Calculations on rhombohedral Mn₄HgSTe₄ (R3m) with HSE06 (remark: not the ground state) yield an atomic volume of 31 Å3/atom. Calculations on zinc-blende Si₀.₅Ge₀.₅ (F4̄3m) (at a pressure of 4.5 GPa) with WC yield an atomic volume of 21 Å3/atom.